Calculated properties

Cd on W's site in 2H-WSe2 (space group P63/mmc) was studied in hybrid DFT (HSE06), where its transition level ε(0/-1) measured from the VBM equals 0.40 eV, its transition level ε(0/-1) measured down from the CBM equals 1.11 eV, its transition level ε(-1/-2) measured from the VBM equals 1.21 eV and its transition level ε(-1/-2) measured down from the CBM equals 0.31 eV.
A gadolinium-on-germanium substitution in cristobalite-like GeSe2 (space group I-42d) was studied in DD-RSH-CAM (remark: this method missed its lab check; 4f levels left out), where its transition level ε(+1/-1) measured from the VBM equals 0.88 eV and its transition level ε(+1/-1) measured down from the CBM equals 1.99 eV.
Ga on Ge's site next to a vacancy of Ge in diamond-cubic Ge (space group Fd-3m) (net spin 0 μB at charge -1 and 1 μB at charge -2) was studied in hybrid DFT (HSE06) (remark: the spin is unsure; depends on the cell's size), where its transition level ε(-1/-2) measured from the VBM equals 0.37 eV and its transition level ε(-1/-2) measured down from the CBM equals 0.42 eV.
A lattice vacancy paired with a substitutional boron dopant in diamond cubic Si (space group Fd-3m) (total magnetization (μB): 1 for q = 0, 2 for q = -1) was studied in DFT (r2SCAN) (remark: the spin is unsure; this method missed its lab check), where its transition level ε(0/-1) measured from the VBM equals 0.51 eV and its transition level ε(0/-1) measured down from the CBM equals 0.26 eV.
the Re-on-Mo substitutional defect in unsupported monolayer 2H-MoS2 subjected to 2% equibiaxial compression was studied in rev-vdW-DF2 (remark: such values missed their lab check), where its transition level ε(+1/0) measured from the VBM equals 1.29 eV, its transition level ε(+1/0) measured down from the CBM equals 0.52 eV, its CTL (+1/0) w.r.t. vacuum equals -4.78 eV, its transition level ε(0/-1) measured from the VBM equals 1.99 eV, its transition level ε(0/-1) measured down from the CBM equals -0.18 eV and its CTL (0/-1) w.r.t. vacuum equals -4.08 eV.
Within DD-RSH-CAM, a selenium-on-nitrogen substitution in α-Si3N4 (6c Wyckoff site, 3 Si neighbors, mean distance 1.73 Å) (remark: a charge may not be stable; the carriers may be the host's own; this method missed its lab check) is found to have a transition level ε(-3/-4) measured from the VBM of 6.95 eV and a transition level ε(-3/-4) measured down from the CBM of 0.30 eV.
Within DD-RSH-CAM, interstitial Mn in anatase TiO2 (space group I41/amd) (remark: a lower state may be missing; less sure for a partly filled d or f shell; an unsure finite-size correction; the carriers may be the host's own; a charge may not be stable; this method missed its lab check) is found to have a transition level ε(+7/+4) measured from the VBM of 1.22 eV and a transition level ε(+7/+4) measured down from the CBM of 3.44 eV.
Y on Si's site in HfSiO4 (space group I41/amd) was studied in hybrid DFT (HSE06) (remark: the host's gap may be too narrow; not checked against measurements), where its transition level ε(0/-1) measured from the VBM equals 1.71 eV and its transition level ε(0/-1) measured down from the CBM equals 5.51 eV.
A manganese-on-hafnium substitution in ZrHfO4 (space group Pc) (alloy with ordered site occupancies, energetically preferred defect structure taken separately for each charge) was studied in hybrid DFT (HSE06) (remark: not checked against measurements), where its transition level ε(-1/-2) measured from the VBM equals 2.74 eV, its pressure dependence of the (-1/-2) level above EV, d(ET − EV)/dP equals 40 meV/GPa and its pressure dependence of the (-1/-2) level depth below EC, d(EC − ET)/dP equals -29 meV/GPa.
Within G0W0 from r2SCAN + r2SCAN relaxation energies, phosphorus at an interstitial site in tetragonal MgF2 (remark: a lower state may be missing; an unsure finite-size correction; a charge may not be stable; the host's gap may be too narrow; not converged with the cell's size; not checked against measurements) is found to have a transition level ε(-2/-3) measured from the VBM of 10.30 eV.
Within DD-RSH-CAM, a rhodium-on-carbon substitution in 4H-SiC (space group P6_3mc) (lattice site of multiplicity 2 and Wyckoff letter a, bonded to 4 Si, bond lengths averaging 1.89 Å) (remark: less sure for a partly filled d or f shell; a charge may not be stable) is found to have a transition level ε(+1/0) measured from the VBM of 2.62 eV, a transition level ε(+1/0) measured down from the CBM of 0.72 eV, a transition level ε(0/-1) measured from the VBM of 2.73 eV and a transition level ε(0/-1) measured down from the CBM of 0.61 eV.
Within dielectric-dependent range-separated hybrid r2SCAN, Te_S point defect in suspended monolayer 1T-SnS2 (remark: such values missed their lab check) is found to have a transition level ε(+2/0) measured from the VBM of 0.83 eV, a transition level ε(+2/0) measured down from the CBM of 2.75 eV and a CTL (+2/0) w.r.t. vacuum of -7.20 eV.